Simulation summary

1. In4S3Se3 (P2/m, monoclinic): PBE+D3(BJ) (remark: without LO-TO splitting) top zone-centre optical mode 274 1/cm
2. TiTaO4 (P-4m2): GGA-PBE (remark: doubtful) heat of formation -2.69 eV/atom
3. KLiSe2 (P63/mmc, hexagonal): SevenNet-0 (machine-learned potential) heat of formation -0.89 eV/atom
4. GePbCSn (P-4m2, tetragonal): GGA-PBE DOS near E_F (about ±0.2 eV) 0.220 states/eV per atom
5. Li6AsPO8 (P23, cubic): SevenNet-l3i5 (machine-learned potential) (remark: without LO-TO splitting) top zone-centre optical mode 968 1/cm
6. BiRuTi2O6 (R3, rhombohedral): GGA-PBE ρ 7.100 g/cm3, mean nearest-neighbour distance 2.029 Å, lattice parameter a 5.509 Å, cell length c 13.40 Å, mean radius of the first coordination shell around the titanium site 2.005 Å
7. BST50 (I4mm, tetragonal), (001) in-plane biaxial strain of +2.4%: r²SCAN effective mass of electrons 0.66 mₑ
8. ZrTiPt2Si4 (Pm, monoclinic), (010) biaxial strain, ε_∥ = +1.5%, ε_⊥ = 0: MS2 DOS near E_F (about ±0.2 eV) 0.346 states/eV per atom